Calculated properties

Calculations on a defect pair of O at an interstitial site and a Lu vacancy in Al2Lu (space group Fd-3m) with LAK + defect scattering theory (remark: not checked against measurements) yield a specific residual resistivity (dilute limit) of 39.9 μΩ cm per at.%.